| Compound | Symmetry | Case | Functional | Remark | Result |
|---|---|---|---|---|---|
| cubic Mo | Im-3m, No. 229 | one oxygen atom captured by a single vacancy, equilibrated vacancies, P_O2 = 1 bar, provided no compound phase forms | RPBE on rescaled r2SCAN geometries | not checked against measurements | log10 of the oxygen solubility (atoms per host atom) at 100 °C -10.6; log10 of the oxygen solubility (atoms per host atom) at 400 °C -7.6; log10 of the oxygen solubility (atoms per host atom) at 800 °C -6.1 |
| clean (110) surface of InP | - | reaction SiH4(g) → SiH3* + H* (dissociative adsorption; SiH3 goes to the P atom and H to the In atom) at two bonded surface atoms (bare In and bare P), 1.47 nm² surface cell | RPBE//r2SCAN+rVV10 | not checked against measurements | E_ads before reaction (negative = bound) 0.10 eV; product energy relative to the isolated reactants -0.08 eV |